## Ba2ZrW2N6 in No. 166
r2SCAN results
effective mass of electrons: 0.46 mₑ

## Sr2Pd4ZnIn3 in P-4m2
r2SCAN results
average volume per atom: 22.7 Å³ per atom

## Ba2CdF6 in No. 71
r2SCAN+SOC results
VB spin splitting: 0.00 meV
linear-in-k valence-band spin-splitting parameter: 0.00 eV Å
spin splitting of the conduction band: 0.00 meV
conduction-band spin-splitting coefficient α: 0.00 eV Å

## YCu2AgP2 in No. 164
r2SCAN results
Re ε_r at 633 nm wavelength: 6.4
ε_2 at 633 nm: 20

## FrCuCl6 in No. 2
r2SCAN+rVV10 results
principal EFG component V_zz at the Fr site: -15.1 ×10²¹ V/m²
francium electric field gradient (EFG) asymmetry parameter: 0.59
principal EFG component V_zz at the Cu site: -12.7 ×10²¹ V/m²
copper electric field gradient (EFG) asymmetry parameter: 0.09
Cu quadrupolar coupling constant C_Q (absolute value): 67.3 MHz
highest pure quadrupole resonance frequency of copper: 33.7 MHz

## LiSb3O4I2 in No. 38
r2SCAN results
conduction-band effective mass along b: 0.44 mₑ
effective electron mass in the a direction: 0.50 mₑ
electron mass parallel to the c-axis: 0.72 mₑ

## C10H11NO4S in No. 2
r2SCAN+rVV10 results
C44: 4.4 GPa
C55: 2.7 GPa
C66: 10.7 GPa
C14: -0.2 GPa
C15: 1.0 GPa
C16: 2.6 GPa

## full-Heusler Ru2CrAl in Fm-3m
r2SCAN+SOC results
magnetic anisotropy constant K: -0.81 MJ/m³
E_MAE: -0.26 meV per magnetic atom

## CsErSe2 in No. 166
r2SCAN+rVV10 results
m* of holes parallel to the (001) plane: 0.50 mₑ
effective hole mass along the crystallographic c axis: 4.0 mₑ

## ordered Hf0.5Zr0.5O2 in No. 65
r2SCAN shifted to the HSE06 gap results
direct absorption edge (α = 1 μm⁻¹): 5.95 eV
calculated E_onset − E_g: 0.65 eV
direct absorption edge (α = 10 μm⁻¹): 6.30 eV
coefficient of direct absorption for 589 nm light: 0.00 per μm
ideal solar cell efficiency η (thickness L = 0.5 μm, direct absorption): 0.0 %

## chromium tetrafluoride in No. 109
r2SCAN+U shifted to the HSE06 gap results
direct absorption edge (α = 1 μm⁻¹): 4.90 eV
calculated E_onset − E_g: 1.63 eV
direct absorption edge (α = 10 μm⁻¹): 4.96 eV
coefficient of direct absorption for 589 nm light: 0.00 per μm
ideal solar cell efficiency η (thickness L = 0.5 μm, direct absorption): 0.3 %

## C13H11BrN2O in No. 2
r2SCAN+rVV10 results
⟨V_Bader⟩(C): 9.9 Å3
⟨V_Bader⟩(H): 6.0 Å3
⟨V_Bader⟩(O): 16.9 Å3
⟨V_Bader⟩(N): 14.7 Å3
⟨V_Bader⟩(Br): 35.2 Å3